As measured, BaTiO3 (Pm-3m) has a band gap of 3.41 eV (thermal gap from high-temperature equilibrium conductivity (above 600 C), conductivity minimum vs PO2). When cubic perovskite barium titanate is calculated with GW (G0W0 from PBE), the calculated band gap is 3.11 eV.
We ran DFT-PBEsol on Fe5CoNi2B8 (space group Pm) (+2% uniaxial strain along [100], other dimensions held) and found that its calculated band gap is 0.00 eV.
We ran LDA+U on Mn<sub>2</sub>SrBaO<sub>6</sub> (space group P-6m2) (remark: not the ground state) and found that its calculated band gap is 1.55 eV.
In experiments on unstrained LiCl (Fm-3m), the band gap is 9.5 eV (approximate, exciton absorption not clearly separated, optical absorption). We ran GW (G0W0 from LDA) on B1 lithium chloride (under uniaxial strain of -2% in the [111] direction) and found that its calculated band gap is 8.93 eV.